Simulation summary

| compound | case | theory | remark | result |
|---|---|---|---|---|
| methylated amorphous SiO2 (a model of SiOCH), with 2.8 Si-CH3 and 1.4 OH per nm² | reaction O-H* + Ru(EtCp)(dmpd) → O-Ru(EtCp)* + Hdmpd (Ru(EtCp)(dmpd) = (2,4-dimethylpentadienyl)(ethylcyclopentadienyl)ruthenium), 1.45 nm² cell, gas at 10 Pa | transition-state theory on r2SCAN+rVV10 | not checked against measurements; one patch of a glass that a learned potential made; the slab may have a lower form | Arrhenius activation energy of desorption of the gaseous product (250 °C) 1.75 eV; log10 of the prefactor of desorption of the gaseous product in s⁻¹ (250 °C) 19.7; log10 of the rate constant of desorption of the gaseous product in s⁻¹ (250 °C) 2.9 |
| amorphous Si3N4 surface with 4.3 NH2 nm⁻² and 4.3 NH nm⁻² | reaction N-H* + SiMe2(nOct)(NMe2) → N-SiMe2(nOct)* + HNMe2 (SiMe2(nOct)(NMe2) = (dimethylamino)dimethyl(octyl)silane), lateral cell area 2.33 nm², under 10 Pa of gas | transition-state theory on ωB97M-V//r2SCAN+rVV10 | not checked against measurements; its edge-sharing tetrahedra may be unusually reactive; one patch of a glass that a learned potential made; the slab has a lower form | Arrhenius activation energy of desorption of the gaseous product (250 °C) 0.50 eV; log10 of the rate constant of desorption of the gaseous product in s⁻¹ (250 °C) 12.2 |
| amorphous Al2O3 surface bearing 7.2 OH groups per nm² | reaction C10H23OSi* + H* → C10H24OSi at a full inhibitor layer of (dimethylamino)dimethyl(octyl)silane (bound by SiMe2(nOct)(NMe2) + H* → SiC10H23* + C2H7N; 2.7 per nm²), surface cell area 1.11 nm² | transition-state theory on r2SCAN+rVV10 | this method missed its lab check on layers' densities and losses; one patch of a glass that a learned potential made; the slab has a lower form | Arrhenius activation energy of desorption of the gaseous product (250 °C) 1.57 eV; log10 of the prefactor of desorption of the gaseous product in s⁻¹ (250 °C) 20.8; log10 of the rate constant of desorption of the gaseous product in s⁻¹ (250 °C) 5.7 |
| amorphous HfO2 surface bearing 6.7 OH groups per nm² | reaction O-H* + SiMe3(NMe2) → O-SiMe3* + HNMe2 (SiMe3(NMe2) = (dimethylamino)trimethylsilane), lateral cell area 1.19 nm², under 10 Pa of gas | transition-state theory on optB88-vdW//r2SCAN+rVV10 | not checked against measurements; one patch of a glass that a learned potential made; other bonds change too | Arrhenius activation energy of desorption of the gaseous product (250 °C) 0.64 eV; log10 of the rate constant of desorption of the gaseous product in s⁻¹ (250 °C) 10.6 |
| amorphous Ta2O5 surface bearing 4.7 OH groups per nm² | reaction C5H13O3Si* + H* → C5H14O3Si at a full inhibitor layer of trimethoxy(propyl)silane (bound by Si(nPr)(OMe)3 + H* → SiC5H13O2* + CH4O; 1.6 per nm²), surface cell area 1.27 nm² | transition-state theory on ωB97M-V//r2SCAN+rVV10 | r2SCAN+rVV10 missed its lab check on layers' densities and losses; one patch of a glass that a learned potential made; other bonds change too; the slab has a lower form | Arrhenius activation energy of desorption of the gaseous product (250 °C) 1.91 eV; log10 of the rate constant of desorption of the gaseous product in s⁻¹ (250 °C) 2.8 |